According to r2SCAN+rVV10, F in Fmmm has an electron band mass of 1.80 mₑ.
At the r2SCAN level, Pt5Si2 in C2/c shows a calculated band gap of 0.00 eV.
According to r2SCAN, BaAg2As2 in I4/mmm (-0.8% uniaxial strain along [001]) has an average transverse strain of 0.302 %.
According to PBEsol, orthorhombic Al₂PAs in Pmn2₁, No. 31 has a directionally averaged hole effective mass (harmonic mean) of 0.366 mₑ, a Voigt–Reuss–Hill shear modulus of 40.88 GPa, a polycrystalline Young's modulus (Hill) of 104.7 GPa, a Voigt-Reuss-Hill Poisson ratio ν_VRH of 0.280 and a calculated Vickers hardness (empirical relation) of 6.173 GPa.
According to PBEsol, monoclinic Li₂USe₃ in C2/m, No. 12 has an elastic-constant Debye temperature TD of 222.5 K.
At the PBEsol level, monoclinic La₃Ru₂Sn₃ in C2/m, No. 12 shows an atomic volume of 25.0 Å³/atom.
At the r2SCAN level, ZrPb in Cmcm shows a calculated density of 9.976 g/cc, an average distance from each atom to its closest neighbor of 2.996 Å, a lattice constant a of 4.207 Å, a b-axis length of 10.99 Å, a c lattice constant of 4.296 Å and a ⟨d⟩ from the Pb site to its 9 NNs of 3.125 Å.
At the HSE06 level, monoclinic Rh₃ReAs₄ in Pm, No. 6 shows an atomic volume of 15.3 Å³/atom.